Simulation summary

| Compound | System | Functional | Remark | Core-level O 1s binding energy (from the vacuum level of the adsorbate-free surface, calibrated to one measured line) [eV] | Core-level O 1s binding-energy shift (relative to the substrate's own line) [eV] |
|---|---|---|---|---|---|
| dried a-SiO<sub>2</sub> with strained, exposed Si atoms and 1.4 free OH groups per nm² | O atom (in CO2; bonded to C; accepting an H bond from O) of reacted CO2 (inserted into a surface Si-O bond), surface concentration Γ = 0.69 nm⁻² | HSE06 ΔSCF on r²SCAN+rVV10 geometries | its lab check passed, but had no case like this; one small patch, and a learned potential made the glass; the surface is metastable, as it has a lower form; other products may be lower | 538.03 | -0.13 |